Simulation summary

[BKS (force field)] tetragonal SiO2 in I4_1/amd, -0.8% uniaxial deformation along [100]: strain energy Es = 0.874 meV atom⁻¹, uniaxial stress (tension positive) = -4.265 GPa
[GFN1-xTB (tight binding)] In4P2AsSb in R3m, +0.8% biaxial strain in the (0001) plane: strain energy Es = 1.030 meV atom⁻¹, ⟨σ∥⟩ (tension positive) = 0.719 GPa
[Stillinger-Weber (force field)] MoSe2, 2D slab, uniaxially strained by +1% along a shortest lattice vector, transverse dimensions unchanged: strain energy Es = 1.074 meV atom⁻¹, uniaxial stress (tension positive) = 1.075 N/m
[PET-OMat-S (machine-learned potential)] NiAs-type CrTe, +1.5% [11-20]/[0001] shear strain: strain energy Es = 0.410 meV atom⁻¹, shear stress = 0.386 GPa
[GGA-PBEsol] orthorhombic Pd3Cu in Cmmm, ε_biax = +1.6% in the (001) plane, all other strains zero (remark: doubtful): strain energy Es = 9.125 meV atom⁻¹
[revPBE] tetragonal LaOF, -3.6% uniaxial deformation along [110]: strain energy Es = 12.06 meV atom⁻¹, uniaxial stress (tension positive) = -6.327 GPa
[GGA-PBEsol] monoclinic Y2TaNbO8 in C2, +1.2% uniaxial deformation along [100]: strain energy Es = 0.891 meV atom⁻¹, uniaxial stress (tension positive) = 2.102 GPa
[PET-OMat-S (machine-learned potential)] CoVS2Br2, 2D slab, under an in-plane biaxial strain of +1.5%: strain energy Es = 2.915 meV atom⁻¹, average in-plane stress σ2D (+ tensile, − compressive) = 1.160 N/m
[GGA-PBEsol] tetragonal W2MoGe3Si3 in I4mm, (001) plane strained biaxially by +2%: strain energy Es = 15.39 meV atom⁻¹, ⟨σ∥⟩ (tension positive) = 8.653 GPa
[EAM (force field)] orthorhombic NiPt3Pd2Au2 in Fmm2, ε_biax = +2.25% in the (010) plane, all other strains zero: strain energy Es = 22.10 meV atom⁻¹, ⟨σ∥⟩ (tension positive) = 9.745 GPa
[Tersoff (force field)] trigonal Ge5Si3 in P3m1, -2.4% uniaxial deformation along [11-20]: strain energy Es = 5.572 meV atom⁻¹, uniaxial stress (tension positive) = -3.397 GPa
[rVV10] TaWS2Se2 in P3m1, -1.5% biaxial strain in the (0001) plane: strain energy Es = 6.682 meV atom⁻¹, ⟨σ∥⟩ (tension positive) = -3.509 GPa